Simulation summary

## methylated amorphous SiO2 (a model of SiOCH), with 2.8 Si-CH3 and 1.4 OH per nm², reaction O-H* + Ru(EtCp)(NC4H4) → O-Ru(NC4H4)* + EtCpH (Ru(EtCp)(NC4H4) = (ethylcyclopentadienyl)(pyrrolyl)ruthenium), 1.45 nm² cell, gas at 10 Pa
transition-state theory on ωB97M-V//r2SCAN+rVV10 results
remark: r2SCAN+rVV10 missed its lab check on sticking probabilities; a lower path may exist; one patch of a glass that a learned potential made; the slab may have a lower form
log10 of the forward rate constant from the adsorbed state (s⁻¹) at 250 °C: -11.9

## amorphous MoO3 with 4.1 OH per nm² (a model of molybdenum's native oxide), carrying the product of O-H* + Ru(tmm)(CO)3 → O-Ru(CO)3(tmm·H)*, H2 adsorbed, 1.46 nm² cell, gas at 10 Pa
transition-state theory on HSE06-D3(BJ)//r2SCAN+rVV10 results
remark: not checked against measurements; one patch of a glass that a learned potential made
log10 of the fractional coverage of physisorbed or chemisorbed intact molecules in equilibrium with the gas at 250 °C, not counting reactions: -6.0

## clean Cu(111) surface, reaction Ru(tmm)(CO)3 → C7H5O3Ru* + H* (by C-H scission; Ru(tmm)(CO)3 = tricarbonyl(trimethylenemethane)ruthenium), simulation cell cross-section 0.88 nm²
r2SCAN+rVV10 results
remark: not checked against measurements
energy change of reaction from isolated reactants to adsorbed products: -0.54 eV

## W(110) + (2×1)-O(3-fold hollow) at θ = 1/2, inhibitor layer of aniline (bound by aniline → C6H6N* + ½ H2), simulation cell cross-section 1.70 nm²
optB88-vdW//r2SCAN+rVV10 results
remark: r2SCAN+rVV10 missed its lab check on layers' densities and losses
coverage-dependent reaction energy per added molecule (0 to 0.6 molecules per nm²): -1.26 eV

## bare cubic TaN(100), distorted, butanal adsorbed, at a gas pressure of 10 Pa, in a 1.54 nm² simulation cell
transition-state theory on rev-vdW-DF2//r2SCAN+rVV10 results
remark: not checked against measurements; a bond of the adsorbed molecule is much longer than in the gas; its electronic state is in doubt; the ideal slab's distortion is peculiar to this cell
log10 of the fractional coverage of physisorbed or chemisorbed intact molecules in equilibrium with the gas at 250 °C, not counting reactions: 0.0

## Si<sub>0.5</sub>Ge<sub>0.5</sub>(100) with Si–Ge dimers each carrying OH on the Si and H on the Ge, the OH alternating sides along the row, bis(ethylcyclopentadienyl)ruthenium adsorbed on a full inhibitor layer of (dimethylamino)trimethylsilane (bound by SiMe3(NMe2) + H* → SiC3H9* + C2H7N; 3.3 per nm²), less one molecule per cell,, at a gas pressure of 10 Pa, in a 1.22 nm² simulation cell
transition-state theory on HSE06-D3(BJ)//r2SCAN+rVV10 results
remark: not checked against measurements; one random arrangement of the alloy; with estimated vibrations
log10 of the fractional coverage of physisorbed or chemisorbed intact molecules in equilibrium with the gas at 250 °C, not counting reactions: -5.6

## bare TiN(100), dimethylbis(methylcyclopentadienyl)hafnium adsorbed, 1.78 nm² cell
r2SCAN+rVV10 results
shortest hydrogen–titanium distance, from the molecule to the surface: 2.36 angstrom
adsorbate net charge from Bader analysis: -0.07 e

## bare amorphous Al<sub>2</sub>O<sub>3</sub> surface, reaction HfCl4 → HfCl3* + Cl* at a full inhibitor layer of aniline (bound by aniline → C6H6N* + H*; 2.7 per nm²), simulation cell cross-section 1.11 nm²
ωB97M-V//r2SCAN+rVV10 results
remark: not checked against measurements; one patch of a glass that a learned potential made
apparent barrier (transition state vs. separated reactants): 0.13 eV
surface reaction barrier starting from the adsorbed state: 1.63 eV
ΔE<sub>TS</sub> = E<sub>TS</sub>(with inhibitor) − E<sub>TS</sub>(without inhibitor), best site on each surface: 2.83 eV

## clean Ru(10-10) surface, reaction MoCl5 → MoCl4* + Cl* at a full inhibitor layer of aniline (bound by aniline → C6H6N* + ½ H2; 3.3 per nm²), less one molecule per cell,, simulation cell cross-section 0.92 nm²
optB88-vdW//r2SCAN+rVV10 results
remark: not checked against measurements; its electronic state is in doubt; r2SCAN+rVV10's magnetism here may be an artefact; the inhibitors move aside, over an unknown barrier
energy change of reaction from isolated reactants to adsorbed products: -3.11 eV

## disordered RuO2 layer on Ru(0001), with 3.8 OH per nm² (a model of ruthenium's native oxide), reaction AlMe3 → AlMe2* + Me* (AlMe3 = trimethylaluminium), 1.57 nm² cell, gas at 10 Pa
transition-state theory on r2SCAN+rVV10 results
remark: this method missed its lab check on sticking probabilities; a lower, reacted state exists; includes a change of the surface's moments; includes a rearrangement of the surface; no saddle was found; one patch of a glass that a learned potential made
log10 of the site-normalised forward rate (s⁻¹) at 250 °C, reverse step neglected: 4.4

## clean Mo(110) surface, MoCl5 adsorbed on a full inhibitor layer of CF3C2H4SH (bound by CF3C2H4SH → C3H4SF3* + ½ H2; 5.9 per nm²), at a gas pressure of 10 Pa, in a 1.54 nm² simulation cell
transition-state theory on optB88-vdW//r2SCAN+rVV10 results
remark: not checked against measurements; with estimated vibrations
log10 of the fractional coverage of physisorbed or chemisorbed intact molecules in equilibrium with the gas at 400 °C, not counting reactions: -9.6

## amorphous Ta<sub>2</sub>O<sub>5</sub> with 4.7 OH per square nanometre, following O-H* + MoO<sub>2</sub>Br<sub>2</sub> → O-MoO<sub>2</sub>Br* + HBr, H2 adsorbed, simulation cell cross-section 1.27 nm²
transition-state theory on ωB97M-V//r2SCAN+rVV10 results
remark: not checked against measurements; one patch of a glass that a learned potential made; the precursor's own reaction is doubtful; the reference surface relaxed to a lower form; the slab has a lower form
activation energy of non-dissociative desorption at 250 °C (Arrhenius): 0.03 eV
lg(k<sub>des</sub>/s⁻¹), molecular desorption, T = 150 °C: 12.0
lg(k<sub>des</sub>/s⁻¹), molecular desorption, T = 250 °C: 12.1
lg(k<sub>des</sub>/s⁻¹), molecular desorption, T = 350 °C: 12.2
lg(k<sub>des</sub>/s⁻¹), molecular desorption, T = 450 °C: 12.2

## a-HfO<sub>2</sub>:OH (6.7 per nm²) with Ru(chd)(CO)<sub>2</sub>* from the Ru(chd)(CO)<sub>3</sub> → Ru(chd)(CO)<sub>2</sub>* + CO step, reaction Ru(chd)(CO)2* + H2 → RuH(CO)2(chd·H)* (and then RuC8H10O2 leaves to the gas), at a gas pressure of 10 Pa, in a 1.19 nm² simulation cell
transition-state theory on optB88-vdW//r2SCAN+rVV10 results
remark: not checked against measurements; a higher saddle may lie on the way; a lower path may exist; one patch of a glass that a learned potential made
log10 of the forward rate constant from the adsorbed state (s⁻¹) at 250 °C: 5.1

## clean β-Mo<sub>2</sub>N-type tetragonal W<sub>2</sub>N(001), reaction HfCl4 → HfCl3* + Cl*, simulation cell cross-section 1.46 nm²
RPBE//r2SCAN+rVV10 results
remark: not checked against measurements; a structure isn't fully relaxed; its electronic state is in doubt; the slab has a lower form
energy change of reaction from isolated reactants to adsorbed products: -1.43 eV

## clean Co(0001) surface, inhibitor layer of trimethoxy(propyl)silane (bound by Si(nPr)(OMe)3 → SiC6H15O3* + ½ H2), simulation cell cross-section 1.47 nm²
rev-vdW-DF2//r2SCAN+rVV10 results
remark: r2SCAN+rVV10 missed its lab check on layers' densities and losses; a molecule has in effect broken
full-layer coverage, until sites run out or further molecules gain over 0.5 eV less than the first: 1.4 molecules per nm²

## amorphous WO3 with 4.1 OH per nm² (a model of tungsten's native oxide), carrying the product of MoF6 → MoF5* + F*, H2 adsorbed, 1.46 nm² cell
rev-vdW-DF2//r2SCAN+rVV10 results
remark: not checked against measurements; one patch of a glass that a learned potential made; the precursor's own reaction is doubtful
adsorption energy for molecular (undissociated) adsorption, negative if favorable: -0.10 eV

## hydroxylated wurtzite ZnO(0001), with 5.6 bridging OH per nm², tricarbonyl(trimethylenemethane)ruthenium adsorbed, 1.08 nm² cell
r2SCAN+rVV10 results
remark: not checked against measurements; a lower, reacted state exists; includes a rearrangement of the surface; the polar slab has an unscreened field
adsorption energy for molecular (undissociated) adsorption, negative if favorable: -0.69 eV

## β-Si3N4(0001) with 6.0 OH and 6.0 NH per nm², carrying the product of O-H* + Ru(cymene)(chd) → O-Ru(cymene)(chd·H)*, reaction Ru(cymene)(chd·H)* + H2 → Ru(chd·H)(H2)* + cymene, at a gas pressure of 10 Pa, in a 1.50 nm² simulation cell
transition-state theory on ωB97M-V//r2SCAN+rVV10 results
remark: not checked against measurements; a lower path may exist; from a constrained structure, not a true saddle; the slab has a lower form; with estimated vibrations
log10 of the forward rate constant from the adsorbed state (s⁻¹) at 250 °C: -1.7

## OH-terminated wz-CoO(0001), 5.7 bridge-bonded OH per nm², a model for cobalt's native oxide, reaction Ru(cymene)(chd) → Ru(cymene)* + chd (Ru(cymene)(chd) = (1,3-cyclohexadiene)(p-cymene)ruthenium), at a gas pressure of 10 Pa, in a 1.40 nm² simulation cell
transition-state theory on HSE06-D3(BJ)//r2SCAN+rVV10 results
remark: r2SCAN+rVV10 missed its lab check on sticking probabilities; a higher saddle may lie on the way; a lower path may exist; the saddle covers only part of the step; with estimated vibrations
log10 of the forward rate constant from the adsorbed state (s⁻¹) at 250 °C: -7.4

## bare Pt(111), bis(acetylacetonato)dicarbonylruthenium adsorbed, 1.67 nm² cell
transition-state theory on optB88-vdW//r2SCAN+rVV10 results
remark: not checked against measurements; its electronic state is in doubt; the adsorbed molecule has a nearly broken bond
activation energy of non-dissociative desorption at 250 °C (Arrhenius): 2.32 eV
lg(k<sub>des</sub>/s⁻¹), molecular desorption, T = 150 °C: -6.5
lg(k<sub>des</sub>/s⁻¹), molecular desorption, T = 250 °C: -1.2
lg(k<sub>des</sub>/s⁻¹), molecular desorption, T = 350 °C: 2.4
lg(k<sub>des</sub>/s⁻¹), molecular desorption, T = 450 °C: 4.9

## clean CoSi<sub>2</sub>(111) terminated by a Si-Co-Si trilayer, reaction [C4H9S]* + Hf(NMe2)4 → NMe2* + [C4H9S]Hf(NMe2)3 (Hf(NMe2)4 = tetrakis(dimethylamido)hafnium) at a full inhibitor layer of butanethiol (bound by BuSH → C4H9S* + H*; 3.6 per nm²), simulation cell cross-section 1.10 nm²
rev-vdW-DF2//r2SCAN+rVV10 results
remark: not checked against measurements
E(separated products) − E(separated reactants): 0.53 eV

## amorphous InGaZnO4 with 6.9 OH per nm², reaction Ru(PhEt)(Et-chd) → Ru(PhEt)* + Et-chd (Ru(PhEt)(Et-chd) = (1-ethyl-1,4-cyclohexadiene)(ethylbenzene)ruthenium), 1.16 nm² cell, gas at 10 Pa
transition-state theory on r2SCAN+rVV10 results
remark: this method missed its lab check on sticking probabilities; a lower path may exist; crowded by its periodic images; one patch of a glass that a learned potential made; the saddle may be that of another motion; the slab has a lower form; with estimated vibrations
log10 of the net turnover frequency in s⁻¹ at 150 °C, neglecting competing reactions: -6.6
log10 of the net turnover frequency in s⁻¹ at 250 °C, neglecting competing reactions: -5.5
log10 of the net turnover frequency in s⁻¹ at 350 °C, neglecting competing reactions: -4.8
log10 of the net turnover frequency in s⁻¹ at 450 °C, neglecting competing reactions: -4.3

## 2×1-reconstructed Ge(100) with both atoms of each dimer terminated by one H apiece, MoOCl4 adsorbed, simulation cell cross-section 1.28 nm²
HSE06-D3(BJ)//r2SCAN+rVV10 results
remark: not checked against measurements; an electron probably moves on adsorption; its electronic state is in doubt
adsorption energy for molecular (undissociated) adsorption, negative if favorable: -1.19 eV

## hydroxylated monoclinic ZrO2(-111), with 4.5 bridging OH per nm², carrying the product of O-H* + Ru(EtCp)(dmpd) → O-Ru(EtCp)* + Hdmpd, reaction Ru(EtCp)* + H2 → RuH(EtCp)* + H* (with that H on an atom that held the fragment), at a gas pressure of 10 Pa, in a 1.33 nm² simulation cell
transition-state theory on HSE06-D3(BJ)//r2SCAN+rVV10 results
remark: not checked against measurements; a barrierless path may exist; the reference surface relaxed to a lower form; the surface rearranged as it relaxed; with estimated vibrations
log10 of the back-reaction rate constant in s⁻¹ at 250 °C: 2.1